First-principles data

Formula	Symmetry	System	Functional	Remark	CBM effective mass [m_e]
cubic lead hafnate	Pm-3m, cubic	-	optB88-vdW	-	0.28
cubic perovskite lead metastannate	Pm-3m, cubic	-	r2SCAN+rVV10	-	0.26
SrPtSb2O6	R3	-	PBEsol	-	0.91
triclinic C<sub>7</sub>H<sub>5</sub>Br<sub>2</sub>NO<sub>2</sub>	P-1, triclinic	-	HSE06+D3(BJ)	doubtful	4.95
trigonal Ba<sub>2</sub>CdS<sub>3</sub>	P-3m1, trigonal	-	TASK	-	0.48
cubic platinum pernitride	Pa-3, cubic	-	PBEsol	-	0.70
tetragonal magnesium germanium arsenide	I-42d, tetragonal	(100) biaxial strain, ε = -1.2%	GLLB-SC	-	0.11
B3 beryllium telluride	-	-	HSE06	-	0.34